Simulation summary

| Compound | Space group | System | Method | Result |
|---|---|---|---|---|
| CeNi2Ge2(100) slab | I4/mmm | thickness t = 4.1 Å | GGA-PBEsol | mean NN distance 2.381 Å; film thickness (nucleus to nucleus) 2.662 Å; min. internuclear distance 2.324 Å |
| Ta2TiC3(10-10) slab | P-3m1 | thickness t = 10.9 Å | GGA-PBE | mean NN distance 2.090 Å; film thickness (nucleus to nucleus) 9.595 Å; min. internuclear distance 2.013 Å |
| InAlAsSb(110) slab | P2221 | thickness t = 4.4 Å | GGA-PBE | mean NN distance 2.552 Å; film thickness (nucleus to nucleus) 3.083 Å; min. internuclear distance 2.425 Å |
| Ni3Ga2Sb2(110) slab | C2/m | thickness t = 7.3 Å | GGA-PBE | mean NN distance 2.402 Å; film thickness (nucleus to nucleus) 5.923 Å; min. internuclear distance 2.347 Å |
| MgSnN2(11-20) slab | P3m1 | thickness t = 6.9 Å | GGA-PBE | mean NN distance 2.025 Å; film thickness (nucleus to nucleus) 5.282 Å; min. internuclear distance 1.960 Å |
| InGa2As3 | Cmc21 | (010) surface, 10.6 Å film | r²SCAN | mean NN distance 2.455 Å; film thickness (nucleus to nucleus) 8.896 Å; min. internuclear distance 2.355 Å |
| β-Sn3N4(0001) slab | - | thickness t = 6.9 Å | GGA-PBEsol | mean NN distance 2.057 Å; film thickness (nucleus to nucleus) 7.332 Å; min. internuclear distance 2.041 Å |
| Ga3Al2P5 | Cm | (010) surface, 7.7 Å film | LDA | mean NN distance 2.314 Å; film thickness (nucleus to nucleus) 6.195 Å; min. internuclear distance 2.299 Å |
| PbSnSSe | P3m1 | (11-20) surface, 8.2 Å film | GGA-PBEsol | mean NN distance 2.716 Å; film thickness (nucleus to nucleus) 6.089 Å; min. internuclear distance 2.703 Å |
| orthorhombic WP(100) slab | - | thickness t = 5.8 Å | GGA-PBE | mean NN distance 2.442 Å; film thickness (nucleus to nucleus) 4.649 Å; min. internuclear distance 2.387 Å |
| CdHgSSe(11-20) slab | R3m | thickness t = 4.3 Å | GGA-PBE | mean NN distance 2.526 Å; film thickness (nucleus to nucleus) 2.712 Å; min. internuclear distance 2.489 Å |
| IrCo3Ru2(10-10) slab | P-3m1 | thickness t = 9.1 Å | GGA-PBEsol | mean NN distance 2.458 Å; film thickness (nucleus to nucleus) 8.193 Å; min. internuclear distance 2.375 Å |
| NiCu2Al3 | - | film, in (10-10) orientation,, around 7 Å thick, {211} surface in the parent cubic setting, substitutional Co on the outermost Al sites | GGA-PBEsol | mean NN distance 2.414 Å; height difference Δz between the highest and lowest atoms 5.174 Å; nearest-neighbor distance between a substituted site and the rest of the film 2.369 Å |
| Ga2AlN3 | P3m1 | (11-20) surface, 4.8 Å film | GGA-PBE | mean NN distance 1.863 Å; film thickness (nucleus to nucleus) 3.343 Å; min. internuclear distance 1.807 Å |
| ZrNiSi2(100) slab | Pmn21 | thickness t = 5.8 Å | GGA-PBEsol | mean NN distance 2.427 Å; film thickness (nucleus to nucleus) 4.120 Å; min. internuclear distance 2.280 Å |
| fergusonite YNbO4(010) slab | - | thickness t = 5.5 Å | GGA-PBEsol | mean NN distance 1.904 Å; film thickness (nucleus to nucleus) 4.623 Å; min. internuclear distance 1.841 Å |